According to HSE12+SOC, the (110) surface plane of AgAuMgY in F$\bar{4}$3m (d$_{slab}$ = 9.7 Å) (remark: doubtful) has a density of states within about 0.2 eV of the Fermi level of 0.531 states/eV per atom.